First-principles data

[PBE] LiTaO3 in R-3c: crystal density = 7.186 g/cm^3, ⟨dNN⟩ = 1.990 Å, lattice constant a = 5.228 Å, unit cell dimension c = 13.82 Å, mean bond length at the Ta site for 6-fold coordination = 1.999 Å [expt.: a = 5.22, c = 13.763 Å (trigonal); LiTaO3 (R3c): density = 7450 kg/m³ (single crystal, trigonal 3m)]
[PBE] Rh2NiPtPb8 in P422, No. 89: crystal density = 12.67 g/cm^3, ⟨dNN⟩ = 2.927 Å, lattice constant a = 6.893 Å, unit cell dimension c = 5.840 Å, mean bond length at the Pt site for 10-fold coordination = 2.979 Å, mean bond length at the Ni site for 10-fold coordination = 2.928 Å
[PBE] Y4Ti3NiO12 in P-1, No. 2 (remark: not the ground state): crystal density = 5.374 g/cm^3, ⟨dNN⟩ = 2.048 Å, lattice constant a = 5.308 Å, lattice constant b = 5.691 Å, unit cell dimension c = 7.673 Å, mean bond length at the Ti site for 6-fold coordination = 2.014 Å
[PBEsol] K2AgInCl6 in Fm-3m: crystal density = 3.164 g/cm^3, ⟨dNN⟩ = 2.744 Å, lattice constant a = 10.25 Å, mean bond length at the K site for 12-fold coordination = 3.626 Å